Calculations on LuBe₁₃ (#226) with r²SCAN yield a bare intraband plasma frequency ħω_p of 4.27 eV, a lowest-energy plasmon of 18.24 eV, a percentage of solar radiation absorbed by an opaque slab of 45 %, a visible transmittance T_vis at a film thickness of 10 nm of 27 % and an average imaginary part of the interband relative permittivity (800–2500 nm) of 18. Calculations on Mg₂Cu₃Al₂ (#166) with r²SCAN yield a bare intraband plasma frequency ħω_p of 7.52 eV, a lowest principal unscreened plasma frequency of 6.45 eV, a lowest-energy plasmon of 14.84 eV, a percentage of solar radiation absorbed by an opaque slab of 30 %, a visible transmittance T_vis at a film thickness of 10 nm of 26 % and an energy width ΔE of the hyperbolic window of 0.00 eV. Calculations on PuRu3B2 (P6/mmm) with r²SCAN yield a bare intraband plasma frequency ħω_p of 4.18 eV, a lowest principal unscreened plasma frequency of 3.43 eV, a lowest-energy plasmon of 15.84 eV, a −Re(ε)/Im(ε) at a wavelength of 633 nm of 0.11, a percentage of solar radiation absorbed by an opaque slab of 41 % and a visible transmittance T_vis at a film thickness of 10 nm of 25 %. Calculations on SrCaLa₂In₄ (#166) with r²SCAN yield a bare intraband plasma frequency ħω_p of 4.26 eV, a lowest-energy plasmon of 10.23 eV, a −Re(ε)/Im(ε) at a wavelength of 633 nm of 0.26, a percentage of solar radiation absorbed by an opaque slab of 39 %, a visible transmittance T_vis at a film thickness of 10 nm of 21 % and an energy width ΔE of the hyperbolic window of 0.00 eV. With r²SCAN, we obtain for BaSr2Ge4 (Immm) a bare intraband plasma frequency ħω_p of 3.34 eV, a lowest principal unscreened plasma frequency of 1.97 eV, a lowest-energy plasmon of 11.88 eV, a percentage of solar radiation absorbed by an opaque slab of 57 %, a visible transmittance T_vis at a film thickness of 10 nm of 37 % and an energy width ΔE of the hyperbolic window of 0.00 eV. Calculations on ScMg5In2 (Amm2) with r²SCAN yield a bare intraband plasma frequency ħω_p of 4.45 eV, a lowest principal unscreened plasma frequency of 4.21 eV, a lowest-energy plasmon of 11.76 eV, a −Re(ε)/Im(ε) at a wavelength of 633 nm of 0.61, a percentage of solar radiation absorbed by an opaque slab of 30 % and a visible transmittance T_vis at a film thickness of 10 nm of 21 %. With r²SCAN, we obtain for YPd₄Au₅ (#12) a bare intraband plasma frequency ħω_p of 4.40 eV, a lowest principal unscreened plasma frequency of 3.75 eV, a −Re(ε)/Im(ε) at a wavelength of 633 nm of 0.22, a percentage of solar radiation absorbed by an opaque slab of 39 %, a visible transmittance T_vis at a film thickness of 10 nm of 26 % and an energy width ΔE of the hyperbolic window of 0.00 eV. Calculations on YMoRu (#74) with r²SCAN yield a bare intraband plasma frequency ħω_p of 4.87 eV, a lowest principal unscreened plasma frequency of 4.29 eV, a lowest-energy plasmon of 10.96 eV, a −Re(ε)/Im(ε) at a wavelength of 633 nm of 0.20, a percentage of solar radiation absorbed by an opaque slab of 34 % and a visible transmittance T_vis at a film thickness of 10 nm of 13 %. Calculations on Y₂Ag₂Zn₃ (#12) with r²SCAN yield a bare intraband plasma frequency ħω_p of 3.89 eV, a lowest principal unscreened plasma frequency of 3.28 eV, a lowest-energy plasmon of 11.87 eV, a −Re(ε)/Im(ε) at a wavelength of 633 nm of 0.85, a percentage of solar radiation absorbed by an opaque slab of 33 % and a visible transmittance T_vis at a film thickness of 10 nm of 36 %. With r²SCAN, we obtain for Pd₅AgGe₂ (#71) a bare intraband plasma frequency ħω_p of 4.66 eV, a lowest principal unscreened plasma frequency of 4.13 eV, a −Re(ε)/Im(ε) at a wavelength of 633 nm of 0.32, a percentage of solar radiation absorbed by an opaque slab of 38 %, a visible transmittance T_vis at a film thickness of 10 nm of 30 % and an energy width ΔE of the hyperbolic window of 0.00 eV. Calculations on Ni₂Ga (#12) with r²SCAN yield a bare intraband plasma frequency ħω_p of 4.82 eV, a lowest principal unscreened plasma frequency of 3.30 eV, a lowest-energy plasmon of 17.48 eV, a −Re(ε)/Im(ε) at a wavelength of 633 nm of 0.51, a percentage of solar radiation absorbed by an opaque slab of 37 % and a visible transmittance T_vis at a film thickness of 10 nm of 29 %. With r²SCAN, we obtain for NaIrIn₅ (#123) a bare intraband plasma frequency ħω_p of 5.44 eV, a lowest-energy plasmon of 12.03 eV, a −Re(ε)/Im(ε) at a wavelength of 633 nm of 0.41, a percentage of solar radiation absorbed by an opaque slab of 32 %, a visible transmittance T_vis at a film thickness of 10 nm of 18 % and an energy width ΔE of the hyperbolic window of 0.00 eV. With r²SCAN, we obtain for NaCl-type YP a bare intraband plasma frequency ħω_p of 1.71 eV, a lowest-energy plasmon of 10.98 eV, a percentage of solar radiation absorbed by an opaque slab of 63 %, a visible transmittance T_vis at a film thickness of 10 nm of 42 % and an average imaginary part of the interband relative permittivity (800–2500 nm) of 6.2. With r²SCAN, we obtain for Sr₂GaSi (#11) a bare intraband plasma frequency ħω_p of 2.12 eV, a lowest principal unscreened plasma frequency of 1.25 eV, a lowest-energy plasmon of 11.69 eV, a percentage of solar radiation absorbed by an opaque slab of 59 %, a visible transmittance T_vis at a film thickness of 10 nm of 33 % and an energy width ΔE of the hyperbolic window of 0.13 eV. Calculations on Fe₂MnGe (#225) with r²SCAN yield a bare intraband plasma frequency ħω_p of 2.83 eV, a lowest-energy plasmon of 20.92 eV, a percentage of solar radiation absorbed by an opaque slab of 43 %, a visible transmittance T_vis at a film thickness of 10 nm of 21 % and an average imaginary part of the interband relative permittivity (800–2500 nm) of 38. Calculations on Zr₈Al₂C₃N₃ (#164) with r²SCAN yield a bare intraband plasma frequency ħω_p of 2.62 eV, a lowest principal unscreened plasma frequency of 1.94 eV, a lowest-energy plasmon of 15.60 eV, a −Re(ε)/Im(ε) at a wavelength of 633 nm of 0.01, a percentage of solar radiation absorbed by an opaque slab of 44 % and a visible transmittance T_vis at a film thickness of 10 nm of 24 %. With r²SCAN, we obtain for Mg₂CuSn (#11) a bare intraband plasma frequency ħω_p of 5.47 eV, a lowest principal unscreened plasma frequency of 3.93 eV, a lowest-energy plasmon of 12.89 eV, a −Re(ε)/Im(ε) at a wavelength of 633 nm of 0.11, a percentage of solar radiation absorbed by an opaque slab of 32 % and a visible transmittance T_vis at a film thickness of 10 nm of 16 %. With r²SCAN, we obtain for TaNb₁₂Bi₃ (#47) a bare intraband plasma frequency ħω_p of 2.00 eV, a lowest principal unscreened plasma frequency of 1.83 eV, a lowest-energy plasmon of 20.08 eV, a percentage of solar radiation absorbed by an opaque slab of 38 %, a visible transmittance T_vis at a film thickness of 10 nm of 16 % and an energy width ΔE of the hyperbolic window of 0.00 eV. With r²SCAN, we obtain for Hf₂ZrZn₆ (#191) a bare intraband plasma frequency ħω_p of 4.57 eV, a lowest principal unscreened plasma frequency of 4.39 eV, a lowest-energy plasmon of 15.70 eV, a −Re(ε)/Im(ε) at a wavelength of 633 nm of 0.05, a percentage of solar radiation absorbed by an opaque slab of 48 % and a visible transmittance T_vis at a film thickness of 10 nm of 34 %. With r²SCAN+rVV10, we obtain for AgRhTe4 (P2/m) a bare intraband plasma frequency ħω_p of 2.97 eV, a lowest principal unscreened plasma frequency of 1.51 eV, a lowest-energy plasmon of 17.50 eV, a percentage of solar radiation absorbed by an opaque slab of 43 %, a visible transmittance T_vis at a film thickness of 10 nm of 23 % and an energy width ΔE of the hyperbolic window of 0.00 eV. With r²SCAN, we obtain for BaNiAl₄ (#63) a bare intraband plasma frequency ħω_p of 4.27 eV, a lowest principal unscreened plasma frequency of 2.90 eV, a lowest-energy plasmon of 12.35 eV, a −Re(ε)/Im(ε) at a wavelength of 633 nm of 0.21, a percentage of solar radiation absorbed by an opaque slab of 36 % and a visible transmittance T_vis at a film thickness of 10 nm of 20 %. Calculations on Sn4BiSb (Pmmm) with r²SCAN+rVV10 yield a bare intraband plasma frequency ħω_p of 9.27 eV, a lowest principal unscreened plasma frequency of 8.93 eV, a lowest-energy plasmon of 14.04 eV, a −Re(ε)/Im(ε) at a wavelength of 633 nm of 1.2, a percentage of solar radiation absorbed by an opaque slab of 13 % and a visible transmittance T_vis at a film thickness of 10 nm of 13 %. With r²SCAN, we obtain for Ca3SiN (Pm-3m) a bare intraband plasma frequency ħω_p of 2.89 eV, a lowest-energy plasmon of 7.98 eV, a percentage of solar radiation absorbed by an opaque slab of 69 %, a visible transmittance T_vis at a film thickness of 10 nm of 77 % and an average imaginary part of the interband relative permittivity (800–2500 nm) of 9.2. With r²SCAN, we obtain for ThTcAsN (#129) a bare intraband plasma frequency ħω_p of 2.83 eV, a lowest principal unscreened plasma frequency of 0.43 eV, a lowest-energy plasmon of 16.97 eV, a percentage of solar radiation absorbed by an opaque slab of 58 %, a visible transmittance T_vis at a film thickness of 10 nm of 24 % and an energy width ΔE of the hyperbolic window of 0.13 eV. With r²SCAN, we obtain for Ca3AgSn (Cmcm) a bare intraband plasma frequency ħω_p of 2.81 eV, a lowest principal unscreened plasma frequency of 2.24 eV, a lowest-energy plasmon of 10.57 eV, a −Re(ε)/Im(ε) at a wavelength of 633 nm of 0.68, a percentage of solar radiation absorbed by an opaque slab of 42 % and a visible transmittance T_vis at a film thickness of 10 nm of 43 %. With r²SCAN, we obtain for Y₆AuSe₂S₃ (#12) a bare intraband plasma frequency ħω_p of 2.44 eV, a lowest principal unscreened plasma frequency of 2.10 eV, a lowest-energy plasmon of 16.57 eV, a −Re(ε)/Im(ε) at a wavelength of 633 nm of 0.55, a percentage of solar radiation absorbed by an opaque slab of 46 % and a visible transmittance T_vis at a film thickness of 10 nm of 46 %. With r²SCAN, we obtain for VMo2 (I4/mmm) a bare intraband plasma frequency ħω_p of 7.24 eV, a lowest principal unscreened plasma frequency of 7.04 eV, a lowest-energy plasmon of 11.20 eV, a percentage of solar radiation absorbed by an opaque slab of 34 %, a visible transmittance T_vis at a film thickness of 10 nm of 14 % and an energy width ΔE of the hyperbolic window of 0.00 eV. With r²SCAN, we obtain for Ca2InSi (Amm2) a bare intraband plasma frequency ħω_p of 2.60 eV, a lowest principal unscreened plasma frequency of 1.21 eV, a lowest-energy plasmon of 12.31 eV, a threshold photon energy ħω_ib for interband absorption of 0.40 eV, a percentage of solar radiation absorbed by an opaque slab of 54 % and a visible transmittance T_vis at a film thickness of 10 nm of 29 %. With r²SCAN, we obtain for MgNiAl (#74) a bare intraband plasma frequency ħω_p of 4.97 eV, a lowest principal unscreened plasma frequency of 3.88 eV, a lowest-energy plasmon of 15.17 eV, a −Re(ε)/Im(ε) at a wavelength of 633 nm of 0.28, a percentage of solar radiation absorbed by an opaque slab of 37 % and a visible transmittance T_vis at a film thickness of 10 nm of 26 %. With r²SCAN, we obtain for YPdSn₂ (#129) a bare intraband plasma frequency ħω_p of 4.86 eV, a lowest principal unscreened plasma frequency of 1.07 eV, a lowest-energy plasmon of 13.12 eV, a percentage of solar radiation absorbed by an opaque slab of 42 %, a visible transmittance T_vis at a film thickness of 10 nm of 23 % and an energy width ΔE of the hyperbolic window of 0.56 eV. Calculations on HfTiCSb (P63mc) with r²SCAN yield a bare intraband plasma frequency ħω_p of 4.81 eV, a lowest principal unscreened plasma frequency of 3.90 eV, a lowest-energy plasmon of 19.18 eV, a −Re(ε)/Im(ε) at a wavelength of 633 nm of 0.05, a percentage of solar radiation absorbed by an opaque slab of 43 % and a visible transmittance T_vis at a film thickness of 10 nm of 28 %. With r²SCAN, we obtain for NbGaSi (#63) a bare intraband plasma frequency ħω_p of 3.36 eV, a lowest principal unscreened plasma frequency of 2.59 eV, a lowest-energy plasmon of 18.81 eV, a percentage of solar radiation absorbed by an opaque slab of 50 %, a visible transmittance T_vis at a film thickness of 10 nm of 19 % and an energy width ΔE of the hyperbolic window of 0.06 eV.